Simulation summary

At the GGA-PBEsol level, a neutral Ti-on-Ta antisite in TiTaO4 in Cmmm (24-atom cell) shows a total magnetic moment per cell of 2.047 Bohr magnetons and a maximum atom-resolved spin moment of 0.347 Bohr magnetons.
At the PW91 level, Co1 Ni1 Ru1 Si6 in Imm2, orthorhombic shows a near-Fermi-level density of states (DOS, window half-width ≈ 0.4 eV) of 0.356 states/eV per atom.